First-principles data

Formula  Space group  Case  Theory  Remark  Result
Na2LiNi3O6 (sodium lithium nickel oxide)  P-1  biaxially strained by -1.5% in the (010) plane  RPBE  -  net magnetization 0.25 Bohr magnetons per atom
KLaSn2O6  I-42m  -  GGA-PBE  -  theoretical density 6.181 g/cm³; mean nearest-neighbour (NN) spacing 2.193 Å; a-axis lattice constant 5.730 Å; cell parameter along the c axis 8.368 Å; mean bond length between the K site and its 8 nearest neighbours 2.809 Å
Ga7AlP3As5  Cm  -  PET-OMAD-S (machine-learned potential)  -  bulk modulus B_0 70 GPa
Hf4SSe7  Cm  -  MACE-MPA-0+D3(BJ) (machine-learned potential)  without LO-TO splitting  highest optical phonon frequency at Γ 290 cm⁻¹
VC (vanadium carbide)  Fm-3m  using the TaC cell parameters  GGA-PBE  -  mean nearest-neighbour (NN) spacing 2.237 Å; mean bond length between the V site and its 6 nearest neighbours 2.237 Å
GaSc3O6 (gallium scandium oxide)  R3  (0001)-plane biaxial strain: +1%, cell clamped out of plane  GGA-PBEsol  -  elastic strain energy 2.991 meV/atom; mean in-plane stress σ_∥ (positive = tensile) 4.698 GPa
Sc2PBr  P4/mmm  -  GGA-PBE  -  frequency of the lowest Γ-point optical mode (negative values denote imaginary frequencies) 50.57 cm⁻¹
intermetallic TaW7  C2/m  biaxially strained by -0.75% in the (001) plane  GGA-PBE  -  mean density of states in a window of roughly ±0.2 eV centred on E_F 0.386 states/eV per atom; elastic strain energy 2.985 meV/atom; mean in-plane stress σ_∥ (positive = tensile) -3.756 GPa
BiScSTe2  R3m  -  r2SCAN+D3(BJ)  -  heat of formation -1.01 eV per atom
TiSiO4  Cmmm  -  DFT-LDA  without LO-TO splitting  highest optical phonon frequency at Γ 868 cm⁻¹
In3Ga2AlP6 (indium gallium aluminum phosphide)  Cm  +2% strain applied along the [100] axis  r2SCAN meta-GGA  -  volume per atom 23.2 Å³ per atom
intermetallic Cu2Bi  P63/mmc  under 6 GPa  GGA-PBE  -  volume per atom 17.2 Å³ per atom
B2NP  P-6m2  -  DFT-LDA  -  electron effective mass m* 0.28 mₑ
GaSe (gallium selenide)  -  atomically thin sheet  MS2  -  E_vac − E_CBM 3.54 eV
Hf3Mo3C2N4  P3m1  -  r2SCAN meta-GGA  -  mean density of states in a window of roughly ±0.4 eV centred on E_F 0.385 states/eV per atom
Mn3Co6Al2Sb (manganese cobalt aluminum antimonide)  P-3m1  -  GGA-PBEsol  -  mean density of states in a window of roughly ±0.4 eV centred on E_F 0.491 states/eV per atom; largest local magnetic moment (spin contribution) 3.025 μB